- La4GeP2 (Cmcm), (110) surface, 8.1 Å film: r2SCAN+SOC density of states within about 0.2 eV of the Fermi level 0.792 states/eV per atom